compound, space group, system, theory, remark, result
alpha-quartz silicon(IV) oxide, -, "Sn_Si-Zr_Si, charge +1, spin 1/2, about C1 symmetry, nucleus: O with 1 Si at 1.62 Å and 1 Zr at 1.93 Å, 2.57 Å from the atom with the most spin", r²SCAN on HSE06 geometries, in a test radical the isotropic part was over 25% off the all-electron value, Fermi contact hyperfine coupling a_iso of ¹⁷O -16.8 MHz; uniaxial hyperfine constant b of the oxygen-17 nucleus (A∥ = a + 2b) -9.59 MHz
baddeleyite-type hafnium dioxide, -, "Sn_Hf-Cu_i, charge 0, spin 1/2, about C1 symmetry, nucleus: O with 3 Hf at 2.12 to 2.26 Å and 1 Sn at 2.21 Å, 2.21 Å from the atom with the most spin", r²SCAN on HSE06 geometries, this charge is never the stable one; in a test radical the isotropic part was over 25% off the all-electron value, Fermi contact hyperfine coupling a_iso of ¹⁷O -57.0 MHz; uniaxial hyperfine constant b of the oxygen-17 nucleus (A∥ = a + 2b) -6.65 MHz
monoclinic ZrO2, P21/c, "Ti on Zr's site next to interstitial O, charge -1, spin 1/2, about C1 symmetry, nucleus: O with 3 Zr at 2.05 to 2.18 Å, 2.53 Å from the atom with the most spin", r²SCAN on HSE06 geometries, this charge is never the stable one; in a test radical the isotropic part was over 25% off the all-electron value, Fermi contact hyperfine coupling a_iso of ¹⁷O -9.63 MHz; uniaxial hyperfine constant b of the oxygen-17 nucleus (A∥ = a + 2b) -6.80 MHz
alpha-Al2O3, R-3c, "Hf on Al's site next to interstitial O, charge 0, spin 1/2, about C1 symmetry, nucleus: O with 3 Al at 1.84 to 1.98 Å and 1 O at 1.88 Å, with the most spin", DD-PBE0 on HSE06 geometries, this charge is never the stable one, Fermi contact hyperfine coupling a_iso of ¹⁷O -66.8 MHz; uniaxial hyperfine constant b of the oxygen-17 nucleus (A∥ = a + 2b) -94.8 MHz; ¹⁷O NQCC -6.83 MHz; net unpaired spin inside the atomic Voronoi polyhedron 0.541 electrons
hafnium zirconate, Pc, "Mg_Hf-Ti_Hf, polar orthorhombic phase, Hf and Zr in alternate (001) planes, charge -1, spin 1/2, about C1 symmetry, nucleus: O with 1 Ti at 1.78 Å, 1 Zr at 2.22 Å and 1 Mg at 2.34 Å, 2.71 Å from the atom with the most spin", DD-PBE0 on HSE06 geometries, this charge is never the stable one, Fermi contact hyperfine coupling a_iso of ¹⁷O -5.05 MHz; uniaxial hyperfine constant b of the oxygen-17 nucleus (A∥ = a + 2b) -4.83 MHz; ¹⁷O NQCC -0.84 MHz; net unpaired spin inside the atomic Voronoi polyhedron 0.026 electrons
monoclinic gallia, -, "Mg_Ga-Ga_i, charge +1, spin 1/2, on the Ga site with 6 O at a mean 2.00 Å, about C1 symmetry, nucleus: O with 4 Ga at 1.91 to 2.19 Å, 2.92 Å from the atom with the most spin", HSE06, this charge is never the stable one, Fermi contact hyperfine coupling a_iso of ¹⁷O -77.9 MHz; uniaxial hyperfine constant b of the oxygen-17 nucleus (A∥ = a + 2b) -9.64 MHz; ¹⁷O NQCC -2.81 MHz; EFG asymmetry parameter η 0.59; net unpaired spin inside the atomic Voronoi polyhedron 0.068 electrons; site-projected net spin of s character (PAW sphere) 0.009 electrons
MgO, Fm-3m, "F on O's site next to a vacancy of Mg, charge +2, spin 3/2, about C2v symmetry, nucleus: O with 5 Mg at 2.13 to 2.25 Å, 2.96 Å from the atom with the most spin", HSE06, "HSE06, which gave the structure, may spread the hole too far", Fermi contact hyperfine coupling a_iso of ¹⁷O -15.1 MHz; uniaxial hyperfine constant b of the oxygen-17 nucleus (A∥ = a + 2b) -36.8 MHz; ¹⁷O NQCC -13.9 MHz; EFG asymmetry parameter η 0.05; net unpaired spin inside the atomic Voronoi polyhedron 0.754 electrons; site-projected net spin of s character (PAW sphere) 0.011 electrons
rutile tin(IV) oxide, -, "Cd_Sn center, charge 0, spin 1, about D2h symmetry, nucleus: O with 2 Sn at 2.04 Å and 1 Cd at 2.12 Å, 3.02 Å from the atom with the most spin, mean of 2 alike", HSE06, -, Fermi contact hyperfine coupling a_iso of ¹⁷O -23.6 MHz; uniaxial hyperfine constant b of the oxygen-17 nucleus (A∥ = a + 2b) -19.2 MHz; ¹⁷O NQCC 8.37 MHz; EFG asymmetry parameter η 0.52; net unpaired spin inside the atomic Voronoi polyhedron 0.229 electrons; site-projected net spin of s character (PAW sphere) 0.008 electrons